Simulation summary

formula, space group, case, theory, remark, result
trigonal RbNaHgF₆, P312, "neutral F vacancy, 27-atom cell, from the pure elements", DFT (r2SCAN), -, E_f 0.3 eV
rhombohedral Hf₂V₃Pt, R3̄m, "neutral Pt-on-vanadium antisite defect, 24-atom cell, from the pure elements", rev-vdW-DF2, doubtful: it includes the strain energy of another functional's geometry, E_f -1.4 eV
Cd2Hg3STe4, Cm, "(010) surface, 6.8 Å film", DFT (r2SCAN), -, ionisation energy 5.4 eV
monoclinic MnAg₂Au₆Cu₂, C2/m, -, hybrid DFT (HSE06), doubtful: it includes the strain energy of another functional's geometry, E_f -0.1 eV per atom
trigonal Ta₂TiSi₂C₅, P3m1, "Ge dopant on a C site (next to 4 Si), 1 in 15", DFT (r2SCAN), -, substitutional energy 1.4 eV
monoclinic RbGeBr₂I, P2₁/m, "neutral I vacancy, 30-atom cell", DD-r²SCANH, -, computed energy of the lowest unoccupied state relative to the highest occupied state 2.664 eV; total spin moment m_s of the cell 1 μB; largest local spin magnetic moment μ_spin 0.370 μB
trigonal Zr₆SiSb₂, P31m, "neutral Sb-on-Zr antisite defect (11-fold site), 27-atom cell, from the pure elements", PET-OMAD-S (machine-learned potential), -, E_f 1.3 eV
AlSeCl, P3m1, -, rev-vdW-DF2, -, computed E_gap 3.3 eV
hexagonal Zr₅Pb₃Sb, P6₃/mcm, -, DFT (r2SCAN), -, lattice constant a 8.908 Å; unit cell dimension c 6.055 Å
tetragonal CoPt₂Ni(100), I4/mmm, 5.7 Å film, DFT-PBEsol, -, work function 5.3 eV
InAl3P2Sb2, P3m1, -, hybrid DFT (HSE06), -, volume 26 Å^3/atom
cubic RhCoAl₂(110), Fm3̄m, 8.2 Å film, hybrid DFT (HSE06), -, computed E_gap 0.0 eV
monoclinic ZnSb₂(001), P2₁/c, 8.6 Å film, r²SCAN+D3(BJ)+SOC, doubtful: it includes the strain energy of another functional's geometry, E_surf 0.6 J/m^2
Pd₂Au₆Al, -, "(100) film, about 14 Å thick (on the ordered crystal's own axes), with Pt for the outermost Au", hybrid DFT (HSE06), -, electronic DOS in a window of about ±0.2 eV centered on the Fermi energy 0.294 states/eV per atom
tetragonal LaCr₂Si₂C, P4/mmm, -, DFT-PBEsol, -, net magnetic moment μ 0.1 Bohr magnetons per atom
CoFe, -, "(110) film, about 8 Å thick, with Pt for the outermost Fe", DFT (LDA), -, electronic DOS in a window of about ±0.2 eV centered on the Fermi energy 1.226 states/eV per atom; electron spin polarization in an energy window around E_F -64.28 %; largest local spin magnetic moment μ_spin 2.654 μB
Lu2MoO6, I-42m, "(101) surface, 11.6 Å film", DFT (r2SCAN), -, CBM depth below vacuum 3.2 eV
Pb4SSe2Te, R3m, "neutral Pb vacancy (next to 6 Se), 32-atom cell, from the pure elements", SevenNet-0 (machine-learned potential), -, E_f 1.3 eV
rhombohedral CaScAu₄Al₂, R3̄m, "Ga dopant on an Al site, 1 in 8", SOGGA, -, electronic DOS in a window of about ±0.4 eV centered on the Fermi energy 0.411 states/eV per atom
orthorhombic Sc₆Ru₃Ir₂, Immm, -, MACE-MPA-0 (machine-learned potential), -, compression modulus 129 GPa
Sc3CAs, Cmcm, "(100) surface, 3.5 Å film", vdW-DF2, -, computed E_gap 0.0 eV
WCo2Ni, P4/mmm, "neutral W-on-Ni antisite, 32-atom cell, from the pure elements", PET-OMat-S (machine-learned potential), -, E_f 0.7 eV
monoclinic Y₆ZnSe₅, C2/m, "neutral Y vacancy (site 1 of 2), 36-atom cell", LDA (VWN), -, electronic DOS in a window of about ±0.4 eV centered on the Fermi energy 0.417 states/eV per atom
monoclinic YScN₂, C2, "P dopant on a N site (site 1 of 3), 1 in 24", DFT (r2SCAN), -, substitutional energy 2.5 eV